DFT results

Compound  Space group  Case  Functional  Band gap of the bands used, in HSE06, negative for an overlap [eV]
Lu3Au3Sb4  I-43d  temperature: 600, bands: hse06, doping: 19  r2SCAN's bands fitted to HSE06's (without spin-orbit coupling)  1.00
Pb2Sb2Te4S  P-3m1  temperature: 600, bands: hse06, doping: 19  r2SCAN's bands fitted to HSE06's (without spin-orbit coupling)  0.65